We ran evGW0 on Ag2ZnSnTe4 (space group I-4) and found that its calculated bandgap energy is 0.96 eV.
We ran HSE06, as a correction to r2SCAN on the (201) surface of Ca3MgTe4 (space group Cmmm) (remark: about 0.5 eV more on a face of like energy) and found that its electron affinity χ calculated with HSE06 is 2.71 eV and its HSE06 ionisation potential (IP) for the lowest-energy facet is 4.93 eV.
In experiments on GaMnNi2 (Fm-3m), the saturation moment per atom is 1.05 μB. We ran r2SCAN+rVV10 on GaMnNi₂ (space group I4/mmm, no. 139) and found that its total magnetic moment per atom is 1.18 μ_B/atom.
When Sr4BiTaV6O22 (space group P1) is calculated with r²SCAN, the rigidity modulus is 35 GPa and the modulus of elasticity is 91 GPa.
When a neutral missing indium atom in InTi₂N MAX phase is calculated with GGA-PBEsol, the total magnetic moment difference (cell with one vacancy minus perfect cell) is 0.00 Bohr magnetons.
When bromine in an interstitial position in BiZnBaAs (space group I4/mmm, no. 139) is calculated with r2SCAN+rVV10, the binding energy Eb of one inserted Br atom is -0.24 eV, the lattice volume expansion due to a single bromine interstitial is 60.5 Å3 and the change in the cell's net magnetic moment due to a single bromine interstitial is 0.00 Bohr magnetons.
When fluorine in an interstitial position in bixbyite indium(III) oxide is calculated with the study of a defect (r2SCAN, against HSE06's band edges, with one trapped carrier's self-interaction removed), the defect formation energy E_f (EF at midgap, most favorable chemical potentials) is 2.16 eV and the ΔEf of the interstitial (EF at mid-gap, μ of the pure element) is -0.67 eV.
When ordered ZnSe₀.₂S₀.₈ (space group I4̄m2, no. 119) is calculated with r2SCAN+rVV10, the ρ_calc is 4.45 g/cm3, the decomposition energy (negative if stable) is 6 meV per atom and the atomization energy per atom is 3.28 eV atom⁻¹.